DFT results

At the PBEsol level, the band of the bend of OH bonded to Hf (mixed with the motion of the slab's own bonds; torsion of OH bonded to Si; one mode per cell) at the reacting site before the step Hf-O-H* + ZnEt2 → Hf-O-ZnEt* + C2H6 (earlier: HfCl4 binds at O-H and loses Cl as HCl, then H2O replaces the grafted group's Cl with OH, releasing HCl (three times)) on Q³ α-cristobalite SiO2(101) surface (4.9 SiOH nm⁻²) (1.6 nm² per periodic cell) (remark: not checked against measurements; less sure, as it couples to atoms that were held) shows a per-cell infrared absorption intensity for light polarized normal to the surface of 0.7 km/mol.

According to PBEsol, the band of the antisymmetric S-O stretch of O bonded to Hf and S (one mode per cell) at the reacting site after the step OH* + MeSO3H → O3SMe* + H2O on hydroxylated monoclinic HfO2(-111), with 2.3 terminal OH and 2.3 bridging OH per nm² (1.3 nm² cell) (remark: not checked against measurements; the product may have lower forms) has a per-cell infrared absorption intensity for light polarized normal to the surface of 3.9 km/mol.

According to PBEsol, the band of the umbrella of GeH3 bonded to Ge (one mode per cell) at the reacting site after the step Ge2H6(g) → Ge2H5* + H* (at the two atoms of one dimer (bare Ge and bare Ge)) on otherwise H-covered Si(001)-2×1 (2.4 nm² cell) (remark: not checked against measurements; the product may have lower forms; rough, from few k-points) has an integrated IR absorption intensity per cell, summed over both in-plane polarisations of 280 km/mol.

At the PBEsol level, the band of the C-C stretch of CH bonded to two C and Ru (the 3rd highest in wavenumber of 3 such; 3 modes per cell) at the reacting site after the step RuCp2 → C10H9Ru* + H* (RuCp2 dissociates at a C-H bond of a ring) on Ru(0001) covered by a quarter monolayer of hcp-hollow O in a (2×2) structure (1.0 nm² per periodic cell) (remark: not checked against measurements; the product may have lower forms) shows a per-cell infrared absorption intensity for light polarized normal to the surface of 5.4 km/mol.

According to r²SCAN+rVV10, the band of the O-H stretch of OH bonded to Ga and In (one mode per cell) at the reacting site before the step O-H* + SiH3(NiPr2) → O-SiH3* + HNiPr2 on amorphous InGaZnO4 with 6.9 OH per nm² (1.2 nm² cell) (remark: not checked against measurements; one small patch, and a learned potential made the glass) has a per-cell infrared absorption intensity for light polarized normal to the surface of 14 km/mol.

At the r²SCAN+rVV10 level, the band of the skeletal bend at C bonded to O and Ru (mixed with the skeletal bend at Ru bonded to six C and N; the higher in wavenumber of 2 such; one mode per cell) at the reacting site after the step Ru(chd)(CO)3 → Ru(chd)(CO)2* + CO (chd = 1,3-cyclohexadiene) on β-Si3N4(0001) with 6.0 NH2/nm² and 6.0 NH/nm² (1.5 nm² per periodic cell) (remark: not checked against measurements; the product may have lower forms; less sure, as it couples to atoms that were held) shows a per-cell infrared absorption intensity for light polarized normal to the surface of 0.0 km/mol.